DFT results

formula & symmetry & system & theory & remark & result \\
\hline
ScCuSe$_2$ & P$\bar{4}$2$_1$m & - & HSE06 hybrid DFT & without LO-TO splitting & highest optical phonon frequency at Γ 247 1/cm \\
BaPdBiO6 & P312 & on the lattice of BaPdSbO6 & r2SCAN meta-GGA & without LO-TO splitting & highest optical phonon frequency at Γ 619 1/cm \\
KLa$_2$NbO$_6$ & C2/m & - & GW (G0W0@HSE06) & - & theoretical smallest valence-to-conduction band gap at the same k-point 5.879 eV \\
WMnMoAl & F$\bar{4}$3m & - & r2SCAN meta-GGA & - & density of states within about 0.2 eV of the Fermi energy 0.766 states/eV per atom; average electron speed at the Fermi level 3.190 10⁵ m/s; spin polarisation of the electronic states near the Fermi level -8.44 %; largest local spin magnetic moment μ$_{spin}$ 3.420 Bohr magnetons \\
TlIn3H4O4 & P1 & - & rVV10 & without LO-TO splitting & highest optical phonon frequency at Γ 4209 1/cm \\
SrCa$_2$Zn & P4/mmm & - & DFT (PBEsol) & - & enthalpy of formation -0.08 eV atom⁻¹ \\
Fr2KScBr2Cl4 & I4/mmm & - & DFT (PBEsol) & doubtful & conduction-band effective mass 2.20 m_e \\
TiIr & Cmmm & - & HSE06 hybrid DFT & - & enthalpy of formation -1.06 eV atom⁻¹ \\
KBaBO$_3$ & C2/m & - & HSE06 hybrid DFT & - & lattice parameter along the a axis 9.833 Å; lattice constant b 5.841 Å; lattice parameter c 6.639 Å; calculated density 4.189 g/cm³; average nearest-neighbor distance ⟨d$_{NN}$⟩ 1.808 Å; ∠(a, c) of the conventional cell 102.0 ° \\
TiNbSi2As2 & P4mm & - & r2SCAN meta-GGA & - & c-axis resistivity scaling figure of merit (ρ$_{0λ}$) 48.19 10⁻¹⁶ Ω m² \\
CdRu2Al3 & P4/mmm & - & DFT (PBEsol) & - & lowest q = 0 optical phonon frequency ν$_{opt}$ (minus sign if imaginary) 71.09 1/cm \\
CaY$_2$SnO$_6$ & R3 & +4.5% (10$\bar{1}$0) biaxial strain, out-of-plane dimension fixed & GW (G0W0@PBE) & - & theoretical VBM–CBM gap 4.65 eV \\